crystal & space group & case & method & remark & result & expt. \\
\hline
barytocalcite Ba$_{0.5}$Ca$_{0.5}$CO$_3$ & - & point defect Ca$_{\mathrm{Ba}}$, at the defect's most favorable μ limit & r2SCAN with HSE06 band edges & - & formation energy ΔE$_f$ with the Fermi level at the center of the bandgap 0.51 eV & - \\
ordered Mg$_{0.75}$Zn$_{0.25}$Te & P$\bar{4}$3m, No. 215 & point defect Al$_{\mathrm{Mg}}$ & HSE06 hybrid DFT & - & transition level (+/-) above E$_v$ 2.63 eV; transition level (+/-) below E$_c$ 0.19 eV & - \\
ScSiTe3 & P-31m & F on Te's site & HSE06 hybrid DFT & - & transition level (+/-) above E$_v$ 1.04 eV; transition level (+/-) below E$_c$ 0.20 eV & - \\
CaMg$_3$SiN$_4$ & I4$_1$/a, No. 88 & point defect Sm$_{\mathrm{Ca}}$, at the defect's most favorable μ limit & r2SCAN with HSE06 band edges & further charges may be stable & formation energy at the VBM for charge state +1 -2.00 eV; formation energy at the VBM for charge state 0 1.18 eV; formation energy at the VBM for charge state -1 5.44 eV; formation energy at the VBM for charge state -2 9.53 eV & - \\
V$_2$Te & P4/nmm, No. 129 & - & r2SCAN+rVV10 & - & mean atomic volume 18.3 Å3/atom & - \\
(100)-oriented La$_2$NiSb surface & Pnma, No. 62 & top layer Sb, then La and Ni & r2SCAN+rVV10 & - & shift of the outer Sb atoms toward the vacuum, relative to the slab midplane -0.03 Å & - \\
chalcostibite CuSbS$_2$ & - & point defect Co$_{\mathrm{Cu}}$ & HSE06 hybrid DFT & - & donor level (+/0) above E$_v$ 1.06 eV; donor level (+/0) below E$_c$ 0.56 eV & - \\
Ba$_2$ZnS$_3$ & Pnma, No. 62 & - & r2SCAN+rVV10 & - & energy above hull (E$_{hull}$) 0.0 meV atom⁻¹; energy of cohesion 4.54 eV atom⁻¹; ρ 4.58 g/cc & density 4.52 g/cm³ (orthorhombic, calculated from lattice parameters) \\
(10$\bar{1}$0)-oriented Sc$_2$AlF$_9$ surface & P$\bar{3}$m1, No. 164 & top layer a half layer of F, then AlF, from the bulk band edges & r2SCAN meta-GGA & - & electron affinity 4.42 eV & - \\
(101)-oriented La$_3$BO$_3$N$_2$ surface & Pnma, No. 62 & top layer LaN, then O & r2SCAN meta-GGA & - & isotropic surface stress f (tensile positive) 1.5 N/m & - \\
(001)-oriented SrTaF$_7$ surface & P2$_1$/m, No. 11 & top layer a half layer of F, then a half layer of F and TaF$_2$ & r2SCAN meta-GGA & - & shift of the outer F atoms toward the vacuum, relative to the slab midplane -0.06 Å & - \\
SrLaAgSe2S & Cmcm & self-trapped hole & r2SCAN+rVV10 & no self-trapped carrier was found & E$_{ST}$ 0.00 eV & - \\
defect chalcopyrite ZnGa2Se4 & I-4 & interstitial Ga & HSE06 hybrid DFT & - & transition level (3+/+) above E$_v$ 1.51 eV; transition level (3+/+) below E$_c$ 1.01 eV; donor level (+/0) above E$_v$ 2.49 eV; donor level (+/0) below E$_c$ 0.03 eV & - \\
(001)-oriented CaC2-type YbC$_2$ surface & - & top layer C, then Yb & r2SCAN meta-GGA & - & shift of the outer C atoms toward the vacuum, relative to the slab midplane -0.02 Å & - \\
(116)-oriented Ba$_2$ZnF$_6$ surface & I4/mmm, No. 139 & top layer F, then a half layer of F and Ba, from the bulk band edges & HSE06 hybrid DFT & - & IP 8.40 eV & - \\
In4(P2S6)3 & P21/c & (10-1) surface, ending in S (out of In2P2S6) over PS3 (out of InP2S6), InPS3 (out of InP2S6), In2P2S5 (out of In2P2S6) and InP2S6 & r2SCAN+rVV10 & - & E$_{surf}$ 0.31 J/m2 & - \\